When a Zn atom (bonded to 4 O; 2.49 Å from the defect) at interstitial H (charge -1; as a hydroxyl; nearest metals Ga at 2.4 Å, Zn at 2.5 Å, Ga at 2.7 Å, Zn at 2.8 Å and Ga at 2.9 Å) in amorphous Ga-Zn oxide (Ga:Zn = 2:1) is calculated with LAK on r2SCAN geometries (remark: such values missed their lab check; a learned potential made the glass; metals trap two of the electrons; includes a lasting rearrangement of the glass; the sign means little, as η is near 1), the C_Q(⁶⁷Zn) is -31.8 MHz.

We ran r2SCAN on a Zn atom (bonded to 4 O; 3.35 Å from the defect) at an O vacancy holding two H (charge +2; as one H on metal and a hydroxyl; the missing O was bonded to 2 In and 2 Zn; nearest metals Zn at 1.8 Å, In at 2.4 Å, In at 2.4 Å, Zn at 2.8 Å and Zn at 3.6 Å) in amorphous In-Zn-O with In:Zn = 1:5 (remark: such values missed their lab check; a learned potential made the glass) and found that its C_Q(⁶⁷Zn) is -21.8 MHz and its EFG asymmetry parameter η is 0.25.

We ran LAK on r2SCAN geometries on a Zn atom (bonded to 4 O; 3.91 Å from the defect) at an O vacancy holding two H (charge +2; as one H on metal and a hydroxyl; the missing O was bonded to 2 Ga and 1 Zn; nearest metals Zn at 1.7 Å, Ga at 1.8 Å, Ga at 3.0 Å, Ga at 3.1 Å and Ga at 3.6 Å) in amorphous Ga-Zn-O with Ga:Zn = 1:1 (remark: such values missed their lab check; a learned potential made the glass; includes a lasting rearrangement of the glass) and found that its C_Q(⁶⁷Zn) is -20.2 MHz.

We ran LAK on r2SCAN geometries on a Zn atom (bonded to 3 O and 1 H; to 5 O without the defect; 1.70 Å from the defect) at an O vacancy with one H 2.5 Å away (charge -1; as H on metal; the missing O was bonded to 1 In and 3 Zn; the metals nearest to the vacant site are Zn at 1.5 Å, Zn at 1.7 Å, In at 2.1 Å, Zn at 2.1 Å and Zn at 3.1 Å) in amorphous In-Zn-O with In:Zn = 1:3 (remark: such values missed their lab check; a learned potential made the glass; it may ionize in a larger cell; metals trap two of the electrons, and in HSE06 such forms are almost never as stable as charge +1) and found that its C_Q(⁶⁷Zn) is -19.5 MHz.